First-principles data

[r2SCAN+rVV10] clean TiN(100) surface, diethylzinc adsorbed on a full inhibitor layer of butanethiol (bound by BuSH → C4H9S* + ½ H2; 5.6 per nm²), less one molecule per cell,, supercell area of 1.78 nm² (remark: not checked against measurements; the reference layer relaxed to a lower form): adsorption energy for molecular (undissociated) adsorption, negative if favourable = -0.51 eV
[optB88-vdW//r2SCAN+rVV10] bare Ru(10-10), tetrakis(dimethylamido)hafnium adsorbed on a full inhibitor layer of aniline (bound by aniline → C6H6N* + ½ H2; 3.3 per nm²), less one molecule per cell,, 0.92 nm² cell (remark: not checked against measurements; crowded by its periodic images; its electronic state is in doubt; r2SCAN+rVV10's magnetism here may be an artefact): adsorption energy for molecular (undissociated) adsorption, negative if favourable = -1.44 eV
[ωB97M-V//r2SCAN+rVV10] a-SiO2 with an OH site density of 4.1 sites/nm², (cyclopentadienyl)tris(dimethylamido)hafnium adsorbed on a full inhibitor layer of octylphosphonic acid (bound by OctPO3H2 + OH* → PC8H18O3* + H2O; 4.1 per nm²), less one molecule per cell,, supercell area of 1.45 nm² (remark: not checked against measurements; one patch of a glass that a learned potential made; the reference layer relaxed to a lower form; the slab has a lower form): adsorption energy for molecular (undissociated) adsorption, negative if favourable = -1.01 eV
[optB88-vdW//r2SCAN+rVV10] W(110) (clean surface), HfCl4 adsorbed on a full inhibitor layer of aniline (bound by aniline → C6H6N* + ½ H2; 2.7 per nm²), less one molecule per cell,, supercell area of 1.48 nm² (remark: not checked against measurements): adsorption energy for molecular (undissociated) adsorption, negative if favourable = -2.33 eV
[rev-vdW-DF2//r2SCAN+rVV10] bare Cu(110), MoO2Cl2 adsorbed on a full inhibitor layer of (dimethylamino)trimethylsilane (bound by SiMe3(NMe2) → SiC5H14N* + ½ H2; 1.9 per nm²), less one molecule per cell,, 1.08 nm² cell (remark: not checked against measurements): adsorption energy for molecular (undissociated) adsorption, negative if favourable = -1.97 eV
[HSE06-D3(BJ)//r2SCAN+rVV10] a-HfO2 with an OH site density of 6.7 sites/nm², HfCl4 adsorbed on a full inhibitor layer of CF3C2H4SH (bound by CF3C2H4SH + OH* → C3H4SF3* + H2O; 3.3 per nm²), less one molecule per cell,, supercell area of 1.19 nm² (remark: not checked against measurements; one patch of a glass that a learned potential made): adsorption energy for molecular (undissociated) adsorption, negative if favourable = -1.65 eV
[rev-vdW-DF2//r2SCAN+rVV10] Si(110) slab with one H adsorbed on each Si atom of the top layer, MoCl5 adsorbed, supercell area of 1.25 nm² (remark: not checked against measurements): adsorption energy for molecular (undissociated) adsorption, negative if favourable = -0.48 eV
[rev-vdW-DF2//r2SCAN+rVV10] disordered RuO2 on Ru(0001) with an OH density of 3.8 nm⁻² (ruthenium native-oxide model), tricarbonyl(trimethylenemethane)ruthenium adsorbed on a full inhibitor layer of butylphosphonic acid (bound by BuPO3H2 + OH* → PC4H10O3* + H2O; 3.8 per nm²), supercell area of 1.57 nm² (remark: not checked against measurements; its electronic state is in doubt; one patch of a glass that a learned potential made): adsorption energy for molecular (undissociated) adsorption, negative if favourable = -0.58 eV
[rev-vdW-DF2//r2SCAN+rVV10] Rh(111) (clean surface), bis(ethylcyclopentadienyl)ruthenium adsorbed, supercell area of 0.99 nm² (remark: this method missed its lab check on desorption; crowded by its periodic images; its electronic state is in doubt; r2SCAN+rVV10's magnetism here may be an artefact; the adsorbed molecule has a nearly broken bond): adsorption energy for molecular (undissociated) adsorption, negative if favourable = -2.22 eV
[optB88-vdW//r2SCAN+rVV10] bare Ta(110), MoCl5 adsorbed on a full inhibitor layer of aniline (bound by aniline → C6H6N* + ½ H2; 2.4 per nm²), less one molecule per cell,, 1.23 nm² cell (remark: not checked against measurements): adsorption energy for molecular (undissociated) adsorption, negative if favourable = -6.61 eV
[r2SCAN+rVV10] a-Si3N4 surface bearing 4.3 NH2 groups and 4.3 NH groups per nm², Mo(CO)6 adsorbed on a full inhibitor layer of octylphosphonic acid (bound by OctPO3H2 + NH2* → PC8H18O3* + NH3; 4.3 per nm²), less one molecule per cell,, supercell area of 1.16 nm² (remark: not checked against measurements; one patch of a glass that a learned potential made; the reference layer relaxed to a lower form; the slab has a lower form): adsorption energy for molecular (undissociated) adsorption, negative if favourable = -0.49 eV
[r2SCAN+rVV10] Mo(110) (clean surface), MoO2Cl2 adsorbed on a full inhibitor layer of hexanethiol (bound by HexSH → C6H13S* + ½ H2; 5.9 per nm²), less one molecule per cell,, supercell area of 1.54 nm² (remark: not checked against measurements; it binds more strongly between the inhibitors; the adsorbed precursor is ionized, so this holds only at about one per cell; the reference layer relaxed to a lower form): adsorption energy for molecular (undissociated) adsorption, negative if favourable = -0.90 eV
[ωB97M-V//r2SCAN+rVV10] amorphous Al2O3 with 7.2 OH per nm², MoO2Cl2 adsorbed on a full inhibitor layer of octylphosphonic acid (bound by OctPO3H2 → OctPO3H2*; 4.5 per nm²), less one molecule per cell,, 1.11 nm² cell (remark: not checked against measurements; includes a rearrangement of the surface; one patch of a glass that a learned potential made; the reference layer relaxed to a lower form; the slab has a lower form): adsorption energy for molecular (undissociated) adsorption, negative if favourable = -1.12 eV
[HSE06-D3(BJ)//r2SCAN+rVV10] hydroxylated m-ZrO2(-111) with 4.5 × 10¹⁴ bridging OH/cm², tetrakis(dimethylamido)zirconium adsorbed on a full inhibitor layer of acetic acid (bound by AcOH + OH* → C2H3O2* + H2O; 4.5 per nm²), supercell area of 1.33 nm² (remark: not checked against measurements): adsorption energy for molecular (undissociated) adsorption, negative if favourable = -1.07 eV
[rev-vdW-DF2//r2SCAN+rVV10] hydroxylated hexagonal La2O3(0001), with 10.0 OH per nm², bis(ethylcyclopentadienyl)ruthenium adsorbed on a full inhibitor layer of aniline (bound by aniline + OH* → C6H6N* + H2O; 3.3 per nm²), 1.20 nm² cell (remark: not checked against measurements; the slab has a lower form; the surface has many forms, and lower ones may exist): adsorption energy for molecular (undissociated) adsorption, negative if favourable = -0.69 eV
[rev-vdW-DF2//r2SCAN+rVV10] clean c-TaN(100), distorted, tetrakis(dimethylamido)hafnium adsorbed on a full inhibitor layer of bis(dimethylamino)dimethylsilane (bound by SiMe2(NMe2)2 → SiC4H12N* + C2H6N*; 1.3 per nm²), less one molecule per cell,, supercell area of 1.54 nm² (remark: not checked against measurements; its electronic state is in doubt; the ideal slab's distortion is peculiar to this cell): adsorption energy for molecular (undissociated) adsorption, negative if favourable = -3.02 eV
[RPBE//r2SCAN+rVV10] Co(0001) (clean surface), tetrakis(ethylmethylamido)hafnium adsorbed, supercell area of 1.47 nm² (remark: not checked against measurements): adsorption energy for molecular (undissociated) adsorption, negative if favourable = 1.31 eV
[optB88-vdW//r2SCAN+rVV10] amorphous WO3 with 4.1 OH per nm² (a model of tungsten's native oxide), MoCl5 adsorbed on a full inhibitor layer of trimethoxy(propyl)silane (bound by Si(nPr)(OMe)3 + H* → SiC5H13O2* + CH4O; 2.0 per nm²), less one molecule per cell,, 1.46 nm² cell (remark: not checked against measurements; one patch of a glass that a learned potential made): adsorption energy for molecular (undissociated) adsorption, negative if favourable = -1.10 eV
[r2SCAN+rVV10] wz-CoO(0001) with 5.7 bridging OH nm⁻², as a model of the native oxide on cobalt, tricarbonyl(trimethylenemethane)ruthenium adsorbed on a full inhibitor layer of ethanol (bound by EtOH + OH* → C2H5O* + H2O; 5.7 per nm²), supercell area of 1.40 nm² (remark: not checked against measurements): adsorption energy for molecular (undissociated) adsorption, negative if favourable = -0.38 eV